DFT results

The (001) facet of MoTiN$_2$O$_2$ [C2/m] (12.6 Å thick layer) was studied in r2SCAN meta-GGA (remark: doubtful: it includes the strain energy of another functional's geometry), where its surface energy equals 0.7 J/m2.